In3GaN4 (P-43m, no. 215) was studied in WC (remark: doubtful: it includes the strain energy of another functional's geometry), where its InN–GaN mixing energy (F-43m endmembers as reference) equals 27.19 meV per atom.

Within DFT-PBE, InGaN2 (P-4m2, no. 115) (remark: doubtful: it includes the strain energy of another functional's geometry) is found to have an InN–GaN mixing energy (F-43m endmembers as reference) of 36.90 meV per atom.